crystal & space group & method & result \\
\hline
SiTe$_2$ & I-42d & r2SCAN+rVV10 & avg. Bader charge (Si) 0.86 e; avg. Bader charge (Te) -0.43 e \\
Ba6Ge2ON & P21/c & r2SCAN+rVV10 & avg. Bader charge (Ba) 1.20 e; avg. Bader charge (Ge) -1.92 e; avg. Bader charge (O) -1.49 e; avg. Bader charge (N) -1.87 e \\
C12H24Cl2CuN4O18Sr2 & P-1 & r2SCAN+rVV10 & avg. Bader charge (Sr) 1.72 e; avg. Bader charge (Cu) 1.19 e; avg. Bader charge (C) 0.98 e; avg. Bader charge (O) -1.26 e; avg. Bader charge (N) -1.29 e; avg. Bader charge (H) 0.54 e \\
MgRu$_2$Sn$_2$ & P4/mbm & r²SCAN & avg. Bader charge (Mg) 1.55 e; avg. Bader charge (Ru) -1.03 e; avg. Bader charge (Sn) 0.26 e \\
CaP$_3$ & P-1 & r²SCAN & avg. Bader charge (Ca) 1.45 e; avg. Bader charge (P) -0.48 e \\
Ti$_{10}$Ga$_6$N & P-31m & r²SCAN & avg. Bader charge (Ti) 1.17 e; avg. Bader charge (Ga) -1.64 e; avg. Bader charge (N) -1.90 e \\
KNaIn$_2$Br$_6$ & R3 & r2SCAN+rVV10 & avg. Bader charge (K) 0.85 e; avg. Bader charge (Na) 0.89 e; avg. Bader charge (In) 1.14 e; avg. Bader charge (Br) -0.67 e \\
Rb$_4$Mg$_3$H$_{10}$ & Cmce & r²SCAN & avg. Bader charge (Rb) 0.80 e; avg. Bader charge (Mg) 1.65 e; avg. Bader charge (H) -0.81 e \\
LaPt$_2$Ga$_5$ & Immm & r²SCAN & avg. Bader charge (La) 1.62 e; avg. Bader charge (Pt) -1.49 e; avg. Bader charge (Ga) 0.27 e \\
Co2NiInN & P4/mmm & r²SCAN & avg. Bader charge (Co) 0.34 e; avg. Bader charge (Ni) 0.20 e; avg. Bader charge (In) 0.43 e; avg. Bader charge (N) -1.31 e \\
Ti$_2$AuZn$_6$ & Cmmm & r²SCAN & avg. Bader charge (Ti) 1.32 e; avg. Bader charge (Au) -1.22 e; avg. Bader charge (Zn) -0.24 e \\
Sc6AuBi2 & P-62m & r²SCAN & avg. Bader charge (Sc) 1.30 e; avg. Bader charge (Au) -3.40 e; avg. Bader charge (Bi) -2.21 e \\
Mg4Ag5Ga2 & P2/m & r²SCAN & avg. Bader charge (Mg) 1.55 e; avg. Bader charge (Ag) -0.92 e; avg. Bader charge (Ga) -0.81 e \\
TbNi12B6 & R-3m & r²SCAN & avg. Bader charge (Tb) 1.78 e; avg. Bader charge (Ni) -0.01 e; avg. Bader charge (B) -0.28 e \\
Y2ScAl & P4/mmm & r²SCAN & avg. Bader charge (Y) 0.90 e; avg. Bader charge (Sc) 0.44 e; avg. Bader charge (Al) -2.24 e \\
Ba$_3$Cr$_2$O$_8$ & Cc & r2SCAN+U & avg. Bader charge (Ba) 1.64 e; avg. Bader charge (Cr) 2.07 e; avg. Bader charge (O) -1.13 e \\
MnFe4 & Fmmm & r²SCAN & avg. Bader charge (Mn) 0.13 e; avg. Bader charge (Fe) -0.03 e \\
NbNiRhZn & I-4m2 & r²SCAN & avg. Bader charge (Nb) 1.27 e; avg. Bader charge (Ni) -0.39 e; avg. Bader charge (Rh) -0.94 e; avg. Bader charge (Zn) 0.06 e \\
Cs$_4$PdGe$_2$O$_7$ & P-1 & r²SCAN & avg. Bader charge (Cs) 0.86 e; avg. Bader charge (Pd) 0.75 e; avg. Bader charge (Ge) 2.38 e; avg. Bader charge (O) -1.28 e \\
TlHgScCl6 & P-31c & r2SCAN+rVV10 & avg. Bader charge (Tl) 0.80 e; avg. Bader charge (Hg) 0.98 e; avg. Bader charge (Sc) 2.03 e; avg. Bader charge (Cl) -0.63 e \\
USn3 & Pm-3m & r²SCAN & avg. Bader charge (U) 1.28 e; avg. Bader charge (Sn) -0.43 e \\
Sc$_6$Mg$_5$Tl & Cmmm & r²SCAN & avg. Bader charge (Sc) 1.02 e; avg. Bader charge (Mg) -0.71 e; avg. Bader charge (Tl) -2.57 e \\
Sr$_4$PdAg$_2$ & C2/m & r²SCAN & avg. Bader charge (Sr) 1.17 e; avg. Bader charge (Pd) -2.08 e; avg. Bader charge (Ag) -1.29 e \\
Ba$_2$AuAs$_2$ & C2/m & r2SCAN+rVV10 & avg. Bader charge (Ba) 1.31 e; avg. Bader charge (Au) -0.63 e; avg. Bader charge (As) -0.99 e \\